Calculated properties

Ni(CH<sub>2</sub>CHCH<sub>2</sub>)<sub>2</sub> on Ni-terminated δ-Ni<sub>2</sub>Si(100) (b < a < c setting) with 8.6 SiCl nm⁻² preadsorbed, 1.05 nm² cell | RPBE//rev-vdW-DF2 (remark: the same calculation in rev-vdW-DF2 missed its lab check on clean surfaces; the layer has a lower arrangement that the search missed) | ΔE<sub>ads</sub> (negative for stable adsorption): 0.18 eV
Ru(CO)<sub>5</sub> adsorbed on Ru(0001) already carrying 10.1 O adatoms per square nanometre, 1.59 nm² cell | rev-vdW-DF2 (remark: this method missed its lab check on clean surfaces; an adsorbed state may be short-lived) | ΔE<sub>ads</sub> (negative for stable adsorption): -2.15 eV
BCl<sub>3</sub> on Si-H-terminated α-cristobalite SiO<sub>2</sub>(101) (4.9 Si-H per nm²), coverage 0.61 per nm², intact | r2SCAN+rVV10 (remark: not checked against measurements) | binding energy to the surface (negative if bound): -0.31 eV
Al(CH<sub>3</sub>)<sub>2</sub>Cl on the Al/Co-terminated (110) surface of CoAl at an initial CH<sub>3</sub> coverage of 6.6 nm⁻², 0.91 nm² cell | optB88-vdW//rev-vdW-DF2 (remark: the same calculation in rev-vdW-DF2 missed its lab check on clean surfaces; the layer rearranges into a higher form than its reference, and a lower one may exist; an adsorbed state may be short-lived) | ΔE<sub>ads</sub> (negative for stable adsorption): -0.52 eV
BH2OC(CF3)(CHC(CF3)(O)) adsorbed on Ir(100) | RPBE//rev-vdW-DF2 (remark: the same calculation in rev-vdW-DF2 missed its lab check; a lower, chelated state may have been missed; some starts fell apart, so it may be short-lived) | ΔE<sub>ads</sub> (negative for stable adsorption): 0.46 eV | formation energy against BH<sub>3</sub>(g), H<sub>2</sub>O(g), CH<sub>4</sub>(g), HF(g) and H<sub>2</sub>(g): 10.50 eV
iPrOH adsorbed on fluorinated rutile SnO2(110), with 4.7 terminal F and 4.7 bridging F per nm², coverage 0.78 per nm², intact | r2SCAN+rVV10 (remark: not checked against measurements; depends on the slab's thickness) | binding energy to the surface (negative if bound): -1.03 eV
HBr adsorbed on GaN(10-10), with one F on each top Ga and one H on each top N, coverage 1.01 per nm², intact | rev-vdW-DF2//r2SCAN+rVV10 (remark: not checked against measurements) | binding energy to the surface (negative if bound): -0.40 eV
adsorbed I atom on the Si-terminated NbSi<sub>2</sub>(10-12) surface precovered with 16.3 F atoms/nm², 1.53 nm² cell | rev-vdW-DF2 (remark: this method missed its lab check on clean surfaces; the surface itself rearranges; the layer rearranges into a higher form than its reference, and a lower one may exist; the layer has a lower arrangement that the search missed; may include a further rebuilding of the surface) | ΔE<sub>ads</sub> (negative for stable adsorption): -1.54 eV | change in adsorption energy relative to the clean surface (positive = weaker binding): 1.28 eV
H<sub>2</sub>O on the Al/Rh-terminated (110) surface of RhAl at an initial AlCl coverage of 3.0 nm⁻², 1.01 nm² cell | rev-vdW-DF2 (remark: this method missed its lab check on clean surfaces; the search may have missed a lower arrangement of the layer) | ΔE<sub>ads</sub> (negative for stable adsorption): -0.69 eV | change in adsorption energy relative to the clean surface (positive = weaker binding): -0.16 eV
Si<sub>2</sub>H<sub>6</sub>(ads) on NiSi<sub>2</sub>(111) (Si-term., 1.7 PF<sub>3</sub>/nm² preadsorbed), 1.15 nm² cell | r2SCAN+rVV10//rev-vdW-DF2 (remark: the same calculation in rev-vdW-DF2 missed its lab check on clean surfaces) | ΔE<sub>ads</sub> (negative for stable adsorption): -0.39 eV | change in adsorption energy relative to the clean surface (positive = weaker binding): -0.04 eV
CO2 adsorbed on amorphous HfO2 with 6.7 F per nm², coverage 0.84 per nm², intact | RPBE-D3//r2SCAN+rVV10 (remark: not checked against measurements; one small patch, and a learned potential made the glass; the surface is metastable, as it has a lower form; a bond of the surface opens) | binding energy to the surface (negative if bound): -0.35 eV
W(CO)<sub>6</sub> adsorbed on bare rutile-phase TiO<sub>2</sub>(110), coverage 0.87 per nm², intact | rev-vdW-DF2//r2SCAN+rVV10 (remark: not checked against measurements; depends on the slab's thickness) | binding energy to the surface (negative if bound): -0.66 eV
RuF5 adsorbed on Al-terminated RuAl(100) precovered with 14.9 Al per nm², 1.07 nm² cell | optB88-vdW//rev-vdW-DF2 (remark: the same calculation in rev-vdW-DF2 missed its lab check on clean surfaces; the surface itself rearranges; it may split as it lands; the layer is metastable) | ΔE<sub>ads</sub> (negative for stable adsorption): -7.68 eV | change in adsorption energy relative to the clean surface (positive = weaker binding): 1.52 eV
MoCp(CO)2(NO) adsorbed on Mo(110) precovered with 6.8 O per nm², 1.75 nm² cell | r2SCAN+rVV10//rev-vdW-DF2 (remark: the same calculation in rev-vdW-DF2 missed its lab check on clean surfaces; an adsorbed state may be short-lived) | ΔE<sub>ads</sub> (negative for stable adsorption): -6.05 eV
SiH4 adsorbed on Ni/Si-terminated NiSi(111) precovered with 1.7 CH2CHCH2 per nm², 1.16 nm² cell | RPBE//rev-vdW-DF2 (remark: the same calculation in rev-vdW-DF2 missed its lab check on clean surfaces; it may split as it lands) | ΔE<sub>ads</sub> (negative for stable adsorption): 0.30 eV
H<sub>2</sub>O<sub>2</sub> on fluorinated bixbyite Y<sub>2</sub>O<sub>3</sub>(111) (3.1 bridging F/nm²), coverage 0.52 per nm², intact | r2SCAN+rVV10 (remark: not checked against measurements; at best metastable, as a reacted form is lower in r2SCAN+rVV10) | binding energy to the surface (negative if bound): -1.36 eV
MoH2Cp2 adsorbed on Si-terminated tetragonal MoSi2(112) precovered with 7.3 H per nm², 1.65 nm² cell | optB88-vdW//rev-vdW-DF2 (remark: the same calculation in rev-vdW-DF2 missed its lab check on clean surfaces; the surface itself rearranges) | ΔE<sub>ads</sub> (negative for stable adsorption): -1.44 eV
cod adsorbed on Al/Cu-terminated η2-CuAl(001) (axes b < c < a), cod: 1,5-cyclooctadiene | r2SCAN+rVV10//rev-vdW-DF2 (remark: the same calculation in rev-vdW-DF2 missed its lab check) | ΔE<sub>ads</sub> (negative for stable adsorption): -1.35 eV | E<sub>f</sub> (vs. CH<sub>4</sub>(g), H<sub>2</sub>(g)): 7.86 eV
TaCl<sub>5</sub> on bare La<sub>2</sub>O<sub>3</sub>(0001) in its hexagonal polymorph, coverage 0.83 per nm², intact | HSE06-D3//r2SCAN+rVV10 (remark: not checked against measurements) | binding energy to the surface (negative if bound): -3.92 eV
Sc(Me-amd)Cp2 adsorbed on Al/Sc-terminated Al3Sc(111) precovered with 3.4 C2H5 per nm², 2.03 nm² cell, Me-amd: N,N'-dimethylacetamidinate | optB88-vdW//rev-vdW-DF2 (remark: the same calculation in rev-vdW-DF2 missed its lab check on clean surfaces) | ΔE<sub>ads</sub> (negative for stable adsorption): -1.08 eV
WOF on the Si-terminated tetragonal WSi<sub>2</sub>(112) surface at an initial O coverage of 9.6 atoms/nm², 1.24 nm² cell | rev-vdW-DF2 (remark: this method missed its lab check on clean surfaces; the surface itself rearranges; the layer rearranges into a higher form than its reference, and a lower one may exist; the layer has a lower arrangement that the search missed; the search may have missed a lower arrangement of the layer; may include a further rebuilding of the surface) | ΔE<sub>ads</sub> (negative for stable adsorption): -5.80 eV
otherwise bare RuO<sub>2</sub>(110) slab with adsorbed InMe3, coverage 0.85 per nm², intact | rev-vdW-DF2 (remark: the same calculation in r2SCAN+rVV10 missed its lab check; at best metastable, as a reacted form is lower in r2SCAN+rVV10) | binding energy to the surface (negative if bound): -1.31 eV
EtSH adsorbed on Si(111), with one OH on each top Si atom, coverage 0.87 per nm², intact | r2SCAN+rVV10 (remark: not checked against measurements; an idealized termination) | binding energy to the surface (negative if bound): -0.56 eV
AlH2(MeCp) adsorbed on Al-terminated D023-ZrAl3(110) | r2SCAN+rVV10//rev-vdW-DF2 (remark: the same calculation in rev-vdW-DF2 missed its lab check) | ΔE<sub>ads</sub> (negative for stable adsorption): -2.75 eV | energy of formation from Al(s), CH<sub>4</sub>(g) and H<sub>2</sub>(g): 5.20 eV